Calculated properties

crystal, system, theory, remark, harmonic vibrational frequency [cm-1]
α-cristobalite SiO2(101) with 4.9 single silanols per nm², "band of the Si-O stretch of OH bonded to Hf and Si (one mode per cell) at the reacting site after the step O-HfCl3* + MeOH → O-HfCl2(OMe)* + HCl (earlier: HfCl4 binds at O-H and loses Cl as HCl), 1.6 nm² cell", rev-vdW-DF2, such values missed their lab check in r2SCAN+rVV10; the product may have lower forms, 810